First-principles data

| compound | symmetry | system | method | remark | result |
|---|---|---|---|---|---|
| tetragonal zircon bismuth vanadate | No. 141 | (110) slab, terminated by 2 O, with BiV beneath, from the bulk band edges | DFT (r2SCAN) | - | E_vac − E_VBM 7.84 eV |
| alpha-pentalithium aluminate | - | iron on the lithium site, Wyckoff position 8c at (0.17, 0.62, 0.61), growth conditions giving the defect its lowest formation energy | r2SCAN with HSE06 band edges | - | formation energy at the VBM for charge state +2 -3.92 eV; formation energy at the VBM for charge state +1 -2.01 eV; formation energy at the VBM for charge state 0 2.52 eV; formation energy at the VBM for charge state -1 8.53 eV; formation energy at the VBM for charge state -2 16.00 eV |
| Ba3In2P4 | C2/c | P vacancy, site 8f at 0.16 0.09 0.57 | r2SCAN+rVV10 with HSE06 band edges | - | number of unpaired electrons in the +3 charge state 0.00; number of unpaired electrons in the +2 charge state 1; number of unpaired electrons in the +1 charge state 0.00; number of unpaired electrons in the 0 charge state 1; number of unpaired electrons in the -1 charge state 0.00 |
| rhombohedral SnLa₃O₆ | No. 148 | (101̄1) slab, terminated by half a layer of Sn, with O beneath | DFT (r2SCAN) | - | unoccupied surface-state depth (Ec − Ess) 0.17 eV; scalar surface stress ½ Tr f (positive if tensile) 0.0 N/m |
| tetragonal SnMg₂GeP₄ | No. 82 | aluminum on the tin site, in the growth environment that most promotes this defect | r2SCAN with HSE06 band edges | further charges may be stable | formation energy at the VBM for charge state +1 1.61 eV; formation energy at the VBM for charge state 0 1.40 eV; formation energy at the VBM for charge state -1 1.56 eV |
| zinc-blende ZnSe | - | vacancy-assisted diffusion of substitutional chlorine on selenium sites, +3 charge state | DFT (r2SCAN) | The guest and the vacancy have formal charges of one sign, so they may repel, and be kept together only by the definition | migration barrier for 3D percolation 1.48 eV; highest transition state energy for dopant hopping 0.66 eV |
| monoclinic IrCuCa₃O₆ | No. 15 | (111̄) slab, Ca-terminated, with CaO₂ beneath, from the bulk band edges | DFT (r2SCAN) | - | electron affinity (EA) 2.60 eV |
| columbite titanium dioxide | - | chlorine on the oxygen site, in the growth environment that most promotes this defect | r2SCAN with HSE06 band edges | further charges may be stable | formation energy at the VBM for charge state +1 -1.42 eV; formation energy at the VBM for charge state 0 2.30 eV |